DFT results

HfPtZn2 (Cmcm) by r2SCAN -> position of the reflectivity dip 570 nm, reflectivity at the dip 49 %
Sc2ZrRh3Ge3 (Amm2) by r2SCAN -> position of the reflectivity dip 550 nm, reflectivity at the dip 46 %